Simulation summary

Within r2SCAN+rVV10, two-layer PtS₂ is found to have a normal stiffness of 41.6 GPa/nm, a shear stiffness of 39.8 GPa/nm and a gap between the layers' outermost nuclei of 2.74 Å.